When L10 CuAu (100) (space group P4/mmm) (half a plane of Au termination above Cu) is calculated with r2SCAN, the average surface stress (f_xx + f_yy)/2 (positive in tension) is 2.3 N/m. We ran r2SCAN on the (111) surface of Sc3In (space group Pm-3m) (ending in Sc3In over Sc3In) and found that its average surface stress (f_xx + f_yy)/2 (positive in tension) is 0.7 N/m. We ran r2SCAN on SrSn4 (001) (space group Cmcm) (half a plane of Sn termination above Sn and SrSn) and found that its average surface stress (f_xx + f_yy)/2 (positive in tension) is 0.7 N/m. When Y2CuZn2 (010) (space group C2/m) (Y2CuZn2 termination above Y2CuZn2) is calculated with r2SCAN, the average surface stress (f_xx + f_yy)/2 (positive in tension) is 0.6 N/m. When SrBi2Ta2O9 (100) (space group Cmc21) (O termination above Bi) is calculated with r2SCAN+rVV10, the average surface stress (f_xx + f_yy)/2 (positive in tension) is -0.2 N/m. We ran r2SCAN on orthorhombic Ru2Ge3 (010) (2 Ge termination above 2 Ru) and found that its average surface stress (f_xx + f_yy)/2 (positive in tension) is -1.4 N/m. When AgNi(SO4)2 (001) (space group P-1) (half a plane of Ag termination above O) is calculated with r2SCAN, the average surface stress (f_xx + f_yy)/2 (positive in tension) is -0.1 N/m. We ran r2SCAN+rVV10 on the (001) surface of Ca2Sb2S5 (space group P21/c) (ending in Sb over S, Sb and S) and found that its average surface stress (f_xx + f_yy)/2 (positive in tension) is 0.2 N/m. We ran r2SCAN+rVV10 on BaAl2Te4 (100) (space group P4/nbm) (2 Te termination above BaAl2) and found that its average surface stress (f_xx + f_yy)/2 (positive in tension) is 0.5 N/m. When the (101) surface of CaMgGe (space group Pnma) (ending in CaGe over Ca) is calculated with r2SCAN, the average surface stress (f_xx + f_yy)/2 (positive in tension) is 0.2 N/m. When the (110) surface of BaBi2Nb2O9 (space group I4/mmm) (ending in half a plane of O over BaBi2Nb2O3) is calculated with r2SCAN, the average surface stress (f_xx + f_yy)/2 (positive in tension) is -1.7 N/m. We ran r2SCAN+rVV10 on BaGa2Sb2 (100) (space group Pnma) (Ga termination above Ba) and found that its average surface stress (f_xx + f_yy)/2 (positive in tension) is -0.4 N/m. When TmNiGe (101) (space group Pnma) (Tm2NiGe termination above NiGe) is calculated with r2SCAN, the average surface stress (f_xx + f_yy)/2 (positive in tension) is 1.0 N/m. We ran r2SCAN on the (100) surface of GdNiO3 (space group Pnma) (ending in 2 O over Gd) and found that its average surface stress (f_xx + f_yy)/2 (positive in tension) is 1.3 N/m. When Pt5GaP (001) (space group P4/mmm) (half a plane of P termination above 2 Pt) is calculated with r2SCAN, the average surface stress (f_xx + f_yy)/2 (positive in tension) is 1.9 N/m. When the (0001) surface of Sc4Ir2Cu (space group R-3m) (ending in Sc over Ir) is calculated with r2SCAN, the average surface stress (f_xx + f_yy)/2 (positive in tension) is 2.7 N/m. We ran r2SCAN on CuIrO4 (100) (space group Cmmm) (O termination above CuIrO2) and found that its average surface stress (f_xx + f_yy)/2 (positive in tension) is 0.2 N/m. We ran r2SCAN on the (10-11) surface of V2PdC (space group R-3m) (ending in half a plane of Pd over V) and found that its average surface stress (f_xx + f_yy)/2 (positive in tension) is 1.6 N/m. When SmIr3B2 (0001) (space group P6/mmm) (half a plane of SmB2 termination above 3 Ir) is calculated with r2SCAN, the average surface stress (f_xx + f_yy)/2 (positive in tension) is -1.3 N/m. We ran r2SCAN on Zr3Se (001) (space group P42/n) (Zr (out of ZrSe) termination above Se (out of ZrSe) and Zr) and found that its average surface stress (f_xx + f_yy)/2 (positive in tension) is 1.2 N/m. We ran r2SCAN+U on AgFe2Mo3O12 (001) (space group P-1) (2 O termination above O and FeO) and found that its average surface stress (f_xx + f_yy)/2 (positive in tension) is 0.8 N/m. We ran r2SCAN on LaCuGe2 (001) (space group Cmcm) (LaCuGe2 termination above LaCuGe2) and found that its average surface stress (f_xx + f_yy)/2 (positive in tension) is 1.5 N/m. When Sr3Ag2 (01-12) (space group R-3) (half a plane of Sr termination above Sr and Ag) is calculated with r2SCAN, the average surface stress (f_xx + f_yy)/2 (positive in tension) is 0.4 N/m. When MgAg2Zn (111) (space group Fm-3m) (half a plane of Mg termination above Ag) is calculated with r2SCAN, the average surface stress (f_xx + f_yy)/2 (positive in tension) is 1.0 N/m. We ran r2SCAN on the (010) surface of BaMoO3(SeO3) (space group P21/c) (half a plane of O termination above O, Mo, half a plane of O and Se) and found that its average surface stress (f_xx + f_yy)/2 (positive in tension) is -0.2 N/m. We ran r2SCAN+rVV10 on Sr6Se5S (10-1) (space group C2/m) (Sr6Se5S termination above Sr6Se5S) and found that its average surface stress (f_xx + f_yy)/2 (positive in tension) is 0.8 N/m. When the (021) surface of SnS (space group Cmcm) (ending in S over Sn) is calculated with r2SCAN+rVV10, the average surface stress (f_xx + f_yy)/2 (positive in tension) is 0.1 N/m. We ran r2SCAN on NbCoIrZn (110) (space group F-43m) (NbCoIrZn termination above NbCoIrZn) and found that its average surface stress (f_xx + f_yy)/2 (positive in tension) is 3.5 N/m. When the (101) surface of RbGdTe4 (space group P4/nbm) (ending in Te over Te) is calculated with r2SCAN+rVV10, the average surface stress (f_xx + f_yy)/2 (positive in tension) is 0.7 N/m. We ran r2SCAN on Bi2InS4 (100) (space group Pbam) (Bi termination above S, S and In) and found that its average surface stress (f_xx + f_yy)/2 (positive in tension) is 0.1 N/m. We ran r2SCAN on Y5Ge4 (001) (space group Cmce) (2 Y termination above Ge) and found that its average surface stress (f_xx + f_yy)/2 (positive in tension) is 0.2 N/m. We ran r2SCAN+U on BaCo2(PO4)2 (01-12) (space group R-3) (O termination above Co) and found that its average surface stress (f_xx + f_yy)/2 (positive in tension) is 0.9 N/m.